First-principles data

Compound	Space group	Theory	Result
ScNiPtGa	P-6m2, hexagonal	r2SCAN	orbital-resolved DOS at E<sub>F</sub> for Sc 3d (eV⁻¹ per Sc atom) 0.76; orbital-resolved DOS at E<sub>F</sub> for Ni 3d (eV⁻¹ per Ni atom) 0.48; orbital-resolved DOS at E<sub>F</sub> for Pt 5d (eV⁻¹ per Pt atom) 0.24; orbital-resolved DOS at E<sub>F</sub> for Ga 4s (eV⁻¹ per Ga atom) 0.037; orbital-resolved DOS at E<sub>F</sub> for Ga 4p (eV⁻¹ per Ga atom) 0.76
PtAuZn<sub>4</sub>	C2/m, monoclinic	r2SCAN	mean atomic volume 14.6 A^3/atom
MnIn2GaO6	P1	r²SCAN+U	mean atoms-in-molecules (AIM) basin volume for Mn 8.1 Å^3; mean atoms-in-molecules (AIM) basin volume for In 11.9 Å^3; mean atoms-in-molecules (AIM) basin volume for Ga 7.2 Å^3; mean atoms-in-molecules (AIM) basin volume for O 12.2 Å^3
Sc<sub>6</sub>FeSn<sub>2</sub>	P-62m, hexagonal	r2SCAN	V<sub>zz</sub>(Fe) 0.51 ×10²¹ V/m²; electric field gradient asymmetry η at the iron nucleus 0.00; V<sub>zz</sub>(Sn) 5.13 ×10²¹ V/m²; electric field gradient asymmetry η at the tin nucleus 0.00
In<sub>3</sub>(BF<sub>4</sub>)F<sub>2</sub>	Cmcm, orthorhombic	r²SCAN+rVV10	mass per unit volume 4.19 g/cm^3
Li<sub>2</sub>ScNpS<sub>4</sub>	P2/m, monoclinic	r2SCAN	E<sub>form</sub> -1.94 eV per atom
GdNpPO	Pmc2<sub>1</sub>, orthorhombic	r2SCAN	mean atoms-in-molecules (AIM) basin volume for Gd 20.3 Å^3; mean atoms-in-molecules (AIM) basin volume for Np 25.4 Å^3; mean atoms-in-molecules (AIM) basin volume for P 33.3 Å^3; mean atoms-in-molecules (AIM) basin volume for O 14.8 Å^3
FePO4·2H2O	P21/c	r²SCAN+U	single-crystal elastic constant C44 26.5 GPa; single-crystal elastic constant C55 28.8 GPa; single-crystal elastic constant C66 49.0 GPa; single-crystal elastic constant C15 17.5 GPa; single-crystal elastic constant C25 6.2 GPa; single-crystal elastic constant C35 10.0 GPa